Simulation summary

Compound, Symmetry, System, Functional, Calculated energy gap [eV]
Ti2Al3, P4/m, "(110) surface, 4.4 Å film", HSE06, 0.00
NiCu5Al6, Cmmm, "(010) surface, 6.2 Å film", HSE12s, 0.00
monoclinic InY₃Zn₂Ge₂N₈, "C2, monoclinic", -, TPSSh, 1.73
Ti2PdZn, I4/mmm, "(100) surface, 5.8 Å film", r²SCAN, 0.00
MoTa, -, "slab model of the (001) surface, ≈11-Å-thick layer, film plane {110} in the underlying cubic frame, outermost Ta exchanged for Ti", HSE06, 0.00
tetragonal AlPd₂ScSr(1 0 0) surface, "I-4m2, tetragonal", 4.3 Å thick film, HSE12s+SOC, 0.00
Au3Ag2In, P-6m2, -, HSE12s, 0.00
Ga₂In₂S₃Se, -, free-standing 2D crystal, PBEsol+D3, 1.90